Within ωB97M-V//ωB97X-D3(BJ), the gas-phase reaction Si(OCH3)3(CH2CH2CH3) + Si(OH)3(Si(OH)3) → Si(OCH3)2(Si(OH)3)(CH2CH2CH3) + Si(OH)3(OCH3) (second reactant: a molecular model of an oxygen vacancy, which is an Si-Si bond; surface modeled: silica) (remark: not checked against measurements) is found to have an enthalpy of activation at 298 K (singlet pathway, from separated reactants) of 112.4 kJ/mol.
the gas-phase reaction Zr(NHMe)(OMe)3 → ZrH(OMe)3 + HN=CH2 was studied in ωB97M-V//PBE0-D3(BJ) (remark: not checked against measurements; the saddle lies below the separated products), where its one-step enthalpic barrier at 298 K equals 169.0 kJ/mol, its single-step barrier height in Gibbs free energy at 298 K and 1 bar equals 176 kJ/mol, its single-step barrier height in Gibbs free energy at 500 K and 1 bar equals 178 kJ/mol and its single-step barrier height in Gibbs free energy at 700 K and 1 bar equals 181 kJ/mol.
Within ωB97M-V//PBE0-D3(BJ) in PySCF, the gas-phase reaction SeH(OiPr) → SeH(OH) + propene (remark: not checked against measurements) is found to have a one-step enthalpic barrier at 298 K of 238.0 kJ/mol.
Within CCSD(T)//PBE0-D3(BJ), the gas-phase reaction ZrI4 + HF → ZrFI3 + HI (remark: not checked against measurements; the barrier from the reactants' complex may be much higher) is found to have a one-step activation enthalpy at 298 K relative to the separated reactants of 17.7 kJ/mol.
the gas-phase abstraction VOCl3 + H → VOCl2 + HCl was studied in PW6B95-D3(BJ)//ωB97X-D3(BJ) (remark: the same calculation in ωB97M-V missed its lab check on activation energies; a lower saddle may exist), where its Δ‡H at 298 K (doublet PES, referenced to separated reactants) equals 9.5 kJ/mol.
Within ωB97M(2)//PBE0-D3(BJ), the gas-phase reaction Mo((CH3)3CN)2(N(CH3)2)2 → Mo((CH3)3CN)2(CH3NCH2) + HN(CH3)2 (remark: the same calculation in ωB97M-V missed its lab check on main-group barriers; the saddle lies below the separated products) is found to have an enthalpy barrier at 298 K for one step of 166.6 kJ/mol.
Within r²SCAN-D4//ωB97X-D3(BJ), the gas-phase conversion of TaF5 to Ta(SiH3)F4 via silylation by Si2H6 with release of SiH3F (remark: not checked against measurements) is found to have an enthalpy of activation at 298 K (singlet pathway, from separated reactants) of 95.4 kJ/mol.
the gas-phase reaction Ti(N(CH3)2)3Cp → Ti(CH3NCH2)(N(CH3)2)Cp + HN(CH3)2 was studied in PBE0-D3(BJ) (remark: the same calculation in ωB97M-V missed its lab check on main-group barriers; the saddle lies below the separated products), where its enthalpy barrier at 298 K for one step equals 108.3 kJ/mol and its activation entropy ΔS‡ at 298 K, 1 bar, one step equals -24 J/(mol K).
Within PBE0-D3(BJ), the gas-phase reaction Al(iPr-amd)3 + H2O → Al(OH)(iPr-amd)2 + HiPr-amd (iPr-amd: N,N'-diisopropylacetamidinato) (remark: not checked against measurements; the barrier from the reactants' complex may be much higher) is found to have a one-step activation enthalpy at 298 K relative to the separated reactants of 46.2 kJ/mol and an activation entropy at 298 K and 1 bar for a single step, relative to separated reactants of -159 J/(mol K).
Within ωB97M(2)//PBE0-D3(BJ), the gas-phase reaction Cu(dmap)2 + NH3 → Cu(NH2)(dmap) + Hdmap (dmap: 1-dimethylamino-2-propoxo) (remark: not checked against measurements; the saddle lies below the separated products; the barrier from the reactants' complex may be much higher) is found to have a one-step activation enthalpy at 298 K relative to the separated reactants of 46.9 kJ/mol.
the gas-phase reaction Cu(OEt) → Cu(OH) + C2H4 was studied in r²SCAN-D4//PBE0-D3(BJ) (remark: not checked against measurements), where its one-step enthalpic barrier at 298 K equals 193.1 kJ/mol.
the gas-phase reaction W(OtBu)5 → W(OH)(OtBu)4 + Me2C=CH2 was studied in ωB97M-V (remark: not checked against measurements; the functionals disagree widely), where its one-step enthalpic barrier at 298 K equals 164.9 kJ/mol, its single-step barrier height in Gibbs free energy at 298 K and 1 bar equals 164 kJ/mol, its single-step barrier height in Gibbs free energy at 500 K and 1 bar equals 164 kJ/mol, its single-step barrier height in Gibbs free energy at 700 K and 1 bar equals 164 kJ/mol and its ΔS^‡ for one step at 298 K, 1 bar equals 2 J/(mol K).
Within ωB97M-V//ωB97X-D3(BJ), the gas-phase formation of MoClF5 and SiH2ClF from MoF6 and SiH2Cl2 via ligand exchange (remark: not checked against measurements) is found to have an enthalpy of activation at 298 K (singlet pathway, from separated reactants) of 101.2 kJ/mol.
the gas-phase oxidative addition IrCp(CO) + NH3 → IrH(NH2)Cp(CO) was studied in r²SCAN-D4//ωB97X-D3(BJ) (remark: the same calculation in ωB97M-V missed its lab check on activation energies; strong spin-orbit coupling is left out), where its enthalpy of activation at 298 K (singlet pathway, from separated reactants) equals -52.8 kJ/mol.
Within ωB97M-V//PBE0-D3(BJ), the gas-phase reaction PdCp(allyl) + H2O → PdCp(OH) + propene (remark: not checked against measurements; the saddle lies below the separated products; the products need a change of spin; the barrier from the reactants' complex may be much higher) is found to have a one-step activation enthalpy at 298 K relative to the separated reactants of 103.7 kJ/mol, a one-step free-energy barrier at T = 298 K and p = 1 bar, measured from the isolated reactants of 148 kJ/mol, a one-step free-energy barrier at T = 500 K and p = 1 bar, measured from the isolated reactants of 179 kJ/mol and a one-step free-energy barrier at T = 700 K and p = 1 bar, measured from the isolated reactants of 209 kJ/mol.
the gas-phase reaction Mo(CO)5 + B(OH)(OSiH3)2 → MoH(OB(OSiH3)2)(CO)5 (second reactant: a molecular model of boron's hydroxyl; surface modeled: silica) was studied in r²SCAN-D4//ωB97X-D3(BJ) (remark: not checked against measurements), where its enthalpy of activation at 298 K (singlet pathway, from separated reactants) equals 72.9 kJ/mol.
the gas-phase reaction SiH3Cl → SiH2 + HCl was studied in PBE0-D3(BJ)//ωB97M-V (remark: not checked against measurements; the saddle lies below the separated products), where its one-step enthalpic barrier at 298 K equals 290.1 kJ/mol.
Within ωB97M-V//ωB97X-D3(BJ), the gas-phase conversion of ZrCl4 to Zr(SiH3)Cl3 via silylation by Si2H6 with release of SiH3Cl (remark: not checked against measurements) is found to have an enthalpy of activation at 298 K (singlet pathway, from separated reactants) of 145.3 kJ/mol.
the gas-phase reaction TiCp2Et2 → TiCp2HEt + C2H4 was studied in ωB97M-V//PBE0-D3(BJ) (remark: not checked against measurements), where its one-step enthalpic barrier at 298 K equals 132.1 kJ/mol, its single-step barrier height in Gibbs free energy at 298 K and 1 bar equals 133 kJ/mol, its single-step barrier height in Gibbs free energy at 500 K and 1 bar equals 135 kJ/mol and its single-step barrier height in Gibbs free energy at 700 K and 1 bar equals 137 kJ/mol.
Within ωB97M-V//PBE0-D3(BJ), the gas-phase reaction W(NtBu)2(OiPr)2 → W(NtBu)2H(OiPr) + Me2CO (remark: not checked against measurements) is found to have a one-step enthalpic barrier at 298 K of 153.0 kJ/mol, a single-step barrier height in Gibbs free energy at 298 K and 1 bar of 153 kJ/mol, a single-step barrier height in Gibbs free energy at 500 K and 1 bar of 153 kJ/mol and a single-step barrier height in Gibbs free energy at 700 K and 1 bar of 152 kJ/mol.
the gas-phase abstraction SiH(N(CH3)2)3 + H → Si(N(CH3)2)3 + H2 was studied in ωB97M-V//ωB97X-D3(BJ) (remark: this method missed its lab check on activation energies; part of the path wasn't followed, so the barrier may be higher), where its Δ‡H at 298 K (doublet PES, referenced to separated reactants) equals 10.5 kJ/mol.
the gas-phase reaction As(OiPr)3 + NH3 → As(NH2)(OiPr)2 + iPrOH was studied in ωB97M(2)//PBE0-D3(BJ) (remark: not checked against measurements; the barrier from the reactants' complex may be much higher), where its one-step activation enthalpy at 298 K relative to the separated reactants equals 107.2 kJ/mol.
Within r²SCAN-D4//PBE0-D3(BJ), the gas-phase reaction SnH3(OiPr) → SnH4 + Me2CO (remark: not checked against measurements) is found to have a one-step enthalpic barrier at 298 K of 187.9 kJ/mol.
the gas-phase reaction Al(CH2CHCH2)(CH3)2 → AlH(CH3)2 + CH2CCH2 was studied in ωB97M(2)//PBE0-D3(BJ) (remark: the same calculation in ωB97M-V missed its lab check on main-group barriers; a bond opens before this saddle, over an unknown barrier), where its enthalpy barrier at 298 K for one step equals 187.6 kJ/mol.
the gas-phase reaction SiCl(CH3)3 + cyclo[OSiH2OSiH2OSiH2] → Si(CH3)3(OSiH2OSiH2OSiH2Cl) (second reactant: a molecular model of a siloxane ring of three Si; surface modeled: silica) was studied in PW6B95-D3(BJ)//ωB97X-D3(BJ) (remark: not checked against measurements; part of the path wasn't followed, so the barrier may be higher), where its enthalpy of activation at 298 K (singlet pathway, from separated reactants) equals 134.8 kJ/mol.
Within r²SCAN-D4//ωB97M-V, the gas-phase reaction SrCp2 + NH3 → SrCp(NH2) + CpH (remark: not checked against measurements; the saddle lies below the separated products; the barrier from the reactants' complex may be much higher) is found to have a one-step activation enthalpy at 298 K relative to the separated reactants of 72.9 kJ/mol.
the gas-phase reaction Al(N(CH3)2)2Br → AlH(N(CH3)2)Br + CH3NCH2 was studied in r²SCAN+rVV10//PBE0-D3(BJ) (remark: the same calculation in ωB97M-V missed its lab check on main-group barriers; the saddle lies below the separated products), where its enthalpy barrier at 298 K for one step equals 158.6 kJ/mol.
Within PW6B95-D3(BJ)//ωB97X-D3(BJ), the formation of CoH(CH2CHCH2)(OH)(CO)2 from Co(CH2CHCH2)(CO)2 and H2O by gas-phase oxidative addition (remark: the same calculation in ωB97M-V missed its lab check on activation energies) is found to have an enthalpy of activation at 298 K (singlet pathway, from separated reactants) of 158.0 kJ/mol.
Within ωB97M-V//ωB97X-D3(BJ), the gas-phase reaction Ru(dmbd)(CO)2 + C6H5OH → RuH(OC6H5)(dmbd)(CO)2 (second reactant: a molecular model of a phenolic hydroxyl; surface modeled: an oxidised carbon mask, or a resist; dmbd: 2,3-dimethylbutadiene) (remark: not checked against measurements; part of the path wasn't followed, so the barrier may be higher) is found to have an enthalpy of activation at 298 K (singlet pathway, from separated reactants) of 66.9 kJ/mol.
the gas-phase reaction TaMe5 + H2O → TaMe4(OH) + CH4 was studied in ωB97M-V//PBE0-D3(BJ) (remark: not checked against measurements; the barrier from the reactants' complex may be much higher), where its one-step activation enthalpy at 298 K relative to the separated reactants equals 6.9 kJ/mol, its one-step free-energy barrier at T = 298 K and p = 1 bar, measured from the isolated reactants equals 55 kJ/mol, its one-step free-energy barrier at T = 500 K and p = 1 bar, measured from the isolated reactants equals 86 kJ/mol and its one-step free-energy barrier at T = 700 K and p = 1 bar, measured from the isolated reactants equals 117 kJ/mol.
the gas-phase reaction SnCl4 + HF → SnFCl3 + HCl was studied in CCSD(T)//PBE0-D3(BJ) (remark: not checked against measurements; the barrier from the reactants' complex may be much higher), where its one-step activation enthalpy at 298 K relative to the separated reactants equals 70.3 kJ/mol.
the gas-phase reaction W(OtBu)6 + NH3 → W(NH2)(OtBu)5 + tBuOH was studied in ωB97M(2)//PBE0-D3(BJ) (remark: not checked against measurements; the barrier from the reactants' complex may be much higher), where its one-step activation enthalpy at 298 K relative to the separated reactants equals 181.0 kJ/mol.